DFT results

Q: What does HSE06 hybrid DFT give for titanium replacing zirconium (Ti(Zr)) in monoclinic zirconia (charge +2, spin 1, about C1 symmetry, nucleus: Ti with 7 O at 1.89 to 2.17 Å, part of the defect, 2.11 Å from the atom with the most spin) (remark: transition-metal guests' couplings missed their lab check; a lower, rearranged state exists; the orbital term is left out, and may be large)?
A: The axial ⁴⁷Ti hyperfine coupling b (A∥ = a + 2b) is -0.10 MHz.